DFT results

Crystal, Space group, Case, Method, Remark, Result
wurtzite GaN, P63mc, "Os on Ga's site, net spin 1 μB at charge +2 and 0 μB at charge +1", hybrid DFT (HSE06), such energies were too low in their lab check, vertical emission energy for radiative electron capture at charge state +2 1.68 eV; vertical photoionization energy for electron emission from charge state +1 2.70 eV; classical (Franck-Condon) emission energy for radiative hole capture at charge +1 0.51 eV; vertical photoionization energy for hole emission from charge state +2 1.54 eV
the gas-phase reaction YF → Y + F, -, -, a collision-limit estimate on r2SCAN-D4//PBE0-D3(BJ), not checked against measurements, "maximum possible log10 k∞ at 200 °C, k∞ in s⁻¹ -57.5; maximum possible log10 k∞ at 300 °C, k∞ in s⁻¹ -44.7; maximum possible log10 k∞ at 400 °C, k∞ in s⁻¹ -35.7"
ferroelectric Pca2_1 Hf0.5Zr0.5O2(001) film sandwiched between Ti-terminated TiN(111) electrodes under short-circuit conditions, -, "8 cation planes thick, ordered alloy, rock-salt TiN strained to fit the film, abrupt single-domain model, polarization counted from cubic fluorite, with 1/6 O removed for each outermost cation at its top interface, polarized away from the top interface", LDA on r2SCAN+rVV10 geometries, not checked against measurements; the film became distorted at an interface; the reference film became distorted at an interface; includes any change in the interface's reconstruction, uncorrected oxygen removal energy at the stoichiometric interface with respect to O2 at 0 K 6.02 eV per O removed
amorphous SiO2 surface with an OH density of 4.1 nm⁻², -, "reaction OH* + HCOOH → O2CH* + H2O, supercell area of 1.45 nm²", ωB97M-V//r2SCAN+rVV10, r2SCAN+rVV10 missed its lab check on barriers; a higher saddle may lie on the way; an unconfirmed saddle; one patch of a glass that a learned potential made; other bonds change too; the slab has a lower form, "ETS − EIS, with the adsorbed state as initial state (IS) 0.92 eV; ETS relative to the separated reactants 0.06 eV"
yttrium nickel silicide (YNi2Si2), I4/mmm, "orientation-averaged, single crystal, diffuse surface scattering (p = 0)", r2SCAN with spin–orbit coupling + a Boltzmann size-effect model, not checked against measurements; its bulk resistivity comes from a calculation that missed its lab check, resistivity of a 5 nm wide square wire at 295 K 40.2 uOhm cm; resistivity of a 10 nm wide square wire at 295 K 29.0 uOhm cm; resistivity of a 20 nm wide square wire at 295 K 23.3 uOhm cm; resistivity of a 50 nm wide square wire at 295 K 20.0 uOhm cm
the 180° domain wall on (10-10) in wurtzite ZnO, -, "the zigzag inversion boundary IDB*, at +3% biaxial strain across the polar axis", HSE06 on r2SCAN+rVV10 geometries, not checked against measurements, domain wall energy 120.6 mJ/m²; activation energy per unit area for moving the entire domain wall one step 150.1 mJ/m²
Pu2C3-type dilanthanum tricarbide, -, cell and coordinates from the r²SCAN meta-GGA, r2SCAN with spin–orbit coupling, -, G/A (ballistic) across (001) 0.148 ×10¹⁵ S/m²; G/A (ballistic) across (110) 0.146 ×10¹⁵ S/m²; G/A (ballistic) across (111) 0.147 ×10¹⁵ S/m²
hydrogenated amorphous silicon carbide (SiC:H) with 42% H (modelled as Si40C44H60), -, "one Ne atom, at one cell's lowest site, centred 2.41 Å from the nearest atom of the undisturbed glass, closest contact Ne to H 2.45 Å", PBE0-D3(BJ) on r2SCAN+rVV10 geometries, not checked against measurements; the glass is a bond-switching model, "insertion energy (from the gas phase, negative when bound) -0.06 eV"
RhCp(CO)2 adsorbed on Rh(111) precovered with 12.7 H per nm², -, 1.57 nm² cell, RPBE//rev-vdW-DF2, the same calculation in rev-vdW-DF2 missed its lab check on clean surfaces, binding energy to the surface (negative if bound) -0.71 eV
"α-AlF3(01-12), 5c site", -, "reaction Al(SCH3)* + F* + CH3SH(g) → Al(SCH3)2* + HF(g) at a top Al atom (originally bonded to 5 F), cell area 1.92 nm²", rev-vdW-DF2//r2SCAN+rVV10, not checked against measurements; a state may be metastable, reaction energy for uptake of the ligand 1.11 eV
the gas-phase dissociative ionization e⁻ + Al(iBu) → Al⁺ + iBu + 2 e⁻, -, -, r2SCAN-D4//ωB97X-D3(BJ), not checked against measurements, thermochemical threshold at 0 K 8.70 eV
amorphous In-Ga oxide (In:Ga = 2:1), -, "O atom (bonded to 3 In and 1 Ga; 2.87 Å from the defect) at interstitial H (charge -1; as H on metal; nearest metals In at 1.8 Å, In at 2.2 Å, Ga at 2.3 Å, In at 2.6 Å and Ga at 3.5 Å)", HSE06 on r2SCAN geometries, such values missed their lab check; a learned potential made the glass; usually not the lowest form at this charge, ¹⁷O NMR quadrupolar coupling parameter C_Q 3.42 MHz
the gas-phase reaction AsH2(SMe) → AsH2 + SMe, -, -, r2SCAN-D4//PBE0-D3(BJ), not checked against measurements, enthalpy of bond dissociation at 298 K 232.0 kJ/mol
adlayer of TaCp on Al-terminated Al3Ta(110), -, A = 1.86 nm², RPBE//rev-vdW-DF2, not checked against measurements; the program warned about an electronic state, "E_f per adsorbate at 3.8 nm⁻² (average, referenced to Ta(s), CH4(g) and H2(g)) 6.47 eV"
a-GaZnO (Ga:Zn = 1:2), -, "Zn atom (bonded to 4 O at 1.97 to 2.06 Å), quenched structure 2, no defects", LAK on r2SCAN geometries, such values missed their lab check; a learned potential made the glass, nuclear quadrupole coupling constant C_Q of ⁶⁷Zn 16.9 MHz
HfI4 adsorbed on the W(110)(2×1)-O surface with O in threefold hollows at 1/2 ML, -, "not dissociated, surface concentration 0.88E14 cm-2", r2SCAN+rVV10, -, slab deformation energy 0.96 eV; adsorbate contribution to the deformation energy 2.38 eV; interaction energy of the deformed adsorbate and surface -6.78 eV; adsorption energy contribution from nonlocal vdW correlation -1.17 eV; adsorption-induced change in zero-point energy 0.02 eV; highest normal-mode wavenumber of the adsorbate in the harmonic approximation 196 1/cm
unsupported (011) nanosheet comprising 6 cationic layers of orthorhombic Pca21-HfO2, -, "spontaneous polarization along c, (1×2) supercell, 1 O²⁻/74 Å² shifted from the − face to the + face", r2SCAN+rVV10, not checked against measurements, mean bond length of oxygen with 2 cation neighbours on the negatively polarised face 2.01 Å; mean Bader charge on O atoms coordinated to 2 cations on the negatively poled surface -1.27 e; mean bond length of oxygen with 3 cation neighbours on the negatively polarised face 2.11 Å; mean Bader charge on O atoms coordinated to 3 cations on the negatively poled surface -1.31 e
an isolated pair of neutral Cr and Sr atoms, -, "lowest electronic state found, relative to the separate atoms", scalar-relativistic CCSD(T), not checked against measurements, pair potential V(r) at r = 2.8 Å -0.184 eV
atomic Si adsorbed on the Ni/Si-terminated (010) facet of NiSi (structure type MnP), -, without surface reconstruction, RPBE, the same calculation in r2SCAN missed its lab check on pure metals' adatoms; its lowest form is Si on Ni's site plus Ni adatom; this ideal face wouldn't be stable in equilibrium, hopping barrier along [100] 0.54 eV; migration barrier along [100] relative to the lowest metastable state on the path 0.37 eV; migration energy barrier transverse to [100] 0.86 eV; transition state energy ETS across [100] with the unreconstructed defect as the energy zero 0.70 eV
a-InZnO (In:Zn = 1:5), -, "Zn atom (bonded to 4 O at 2.00 to 2.05 Å), quenched structure 1, no defects", r2SCAN with semicore states, such values missed their lab check; a learned potential made the glass, nuclear quadrupole coupling constant C_Q of ⁶⁷Zn -16.0 MHz
pre-reactive complex in the gas-phase reaction of SiCl3(CH2CH2CH3) with Si(OH)(OSiH3)3 to give SiCl2(OH)(CH2CH2CH3) and SiCl(OSiH3)3, -, singlet; second reactant: a molecular model of a lone silanol; surface modeled: silica, PW6B95-D3(BJ)//ωB97X-D3(BJ), not checked against measurements, "H_rel (298 K, separated reactants as zero) -30.1 kJ/mol"
a-In–Ga–Zn–O with cation ratio In:Ga:Zn = 1:2:1, -, "Ga atom (with a share of the trapped electrons; neighbours O at 1.88, 2.01 and 2.04 Å; nearest metal Ga at 2.52 Å; 1.55 Å from the defect) at an O vacancy (charge 0; the missing O was bonded to 3 Ga; nearest metals Ga at 1.5 Å, Ga at 1.7 Å, Ga at 2.6 Å, Ga at 3.4 Å and Zn at 3.4 Å)", DFT (r2SCAN), not checked against measurements; a learned potential made the glass; with the core hole its sign may differ, initial-state contribution to the Ga 1s binding energy shift from the average over Ga atoms in the defect-free film 0.43 eV; initial-state ΔBE(Ga 1s) vs. the same atom without the defect 0.12 eV
gas-phase reaction ZrF(OMe)3 → Zr(OMe)3 + F, -, -, ωB97M-V//PBE0-D3(BJ), not checked against measurements, enthalpy of bond dissociation at 298 K 648.1 kJ/mol; Gibbs free energy of reaction at 298 K and 1 bar 603 kJ/mol; Gibbs free energy of reaction at 500 K and 1 bar 571 kJ/mol; Gibbs free energy of reaction at 700 K and 1 bar 539 kJ/mol
the gas-phase reaction GeCl3(NCO) → GeCl3 + NCO, -, -, CCSD(T)//PBE0-D3(BJ), not checked against measurements, enthalpy of bond dissociation at 298 K 387.6 kJ/mol
gas-phase reaction Al(CH3)3 + SiF(OH)(OSiH3)2 → Al(OSiF(OSiH3)2)(CH3)2 + CH4, -, second reactant: a molecular model of a silanol beside a fluoride; surface modeled: silica, ωB97X-D3(BJ), -, r(Al–C) of the reacting bond in the first reactant 1.96 Å; Mayer bond order (MBO) of the reactive Al–C bond in the first reactant 1.05; Hirshfeld atomic charge on aluminum in reactant 1 0.59 e; second reactant's reacting H–O bond length 0.96 Å; Mayer bond order of the second reactant's reacting hydrogen–oxygen bond 0.93
zinc-blende cadmium(II) sulfide, -, Mo substituting for Cd (Mo_Cd), DD-RSH-CAM, -, most positive thermodynamically stable charge state 2 e; lowest charge state that is stable 0.00 e
the fourth transition state in the aqueous cleavage of the Si-O bond of Si(OH)2F-OSiH3 (a cluster model of SiO2) by acid hydrolysis with H3O⁺, -, "4 further explicit waters, etchant at 1 mol/L, associative path; at this point: Si-O breaks", B3LYP-D4/C-PCM, -, silicon–oxygen separation along the bond to the leaving group 2.295 Å; imaginary frequency (absolute value) 128 1/cm
a-In–Ga–Zn–O with cation ratio In:Ga:Zn = 4:2:3, -, "O atom (bonded to 2 In and 2 Zn; 3.01 Å from the defect) at an O vacancy (charge 0; the missing O was bonded to 2 In and 1 Ga; nearest metals Ga at 1.6 Å, In at 1.8 Å, In at 1.9 Å, In at 3.1 Å and Ga at 3.3 Å)", HSE06 on r2SCAN geometries, such values missed their lab check; a learned potential made the glass, ¹⁷O NMR quadrupolar coupling parameter C_Q -3.51 MHz
gas-phase ion-pair formation e⁻ + GeMe(NH2)3 → GeMe(NH2)2⁺ + NH2⁻ + e⁻, -, -, r2SCAN-D4//ωB97X-D3(BJ), not checked against measurements, thermochemical threshold at 0 K 8.92 eV
alpha-trisilicon tetranitride, P31c, "H interstitial (H_i), chemical potentials referenced to the elemental phases", rev-vdW-DF2 with HSE06 band edges, a lower state may be missing; not checked against measurements, E_form (EF at midgap) 1.15 eV; stable charge state q at midgap EF 1 e
"a-InGaZnO4 (low density, 4.75 g/cc)", -, "Zn atom (bonded to 3 O; to 4 O without the defect; 2.64 Å from the defect) at interstitial H (charge -1; as a hydroxyl; nearest metals Zn at 2.6 Å, In at 2.7 Å, Ga at 2.7 Å, Zn at 2.8 Å and Ga at 2.9 Å)", DFT (r2SCAN), "such values missed their lab check; a learned potential made the glass; metals trap two of the electrons, and in HSE06 such forms are almost never as stable as charge +1; includes a lasting rearrangement of the glass; the sign means little, as η is near 1", nuclear quadrupole coupling constant C_Q of ⁶⁷Zn -21.9 MHz; electric-field-gradient (EFG) asymmetry η 0.97
a-In–Ga–Zn–O with cation ratio In:Ga:Zn = 10:1:1, -, "O atom (bonded to 3 In and 1 Ga; 3.41 Å from the defect) at an O vacancy (charge 0; the missing O was bonded to 4 In; nearest metals In at 2.0 Å, In at 2.0 Å, In at 2.5 Å, In at 3.0 Å and Zn at 3.4 Å)", LAK on r2SCAN geometries, such values missed their lab check; a learned potential made the glass; it may ionize in a larger cell, ¹⁷O NMR quadrupolar coupling parameter C_Q 1.81 MHz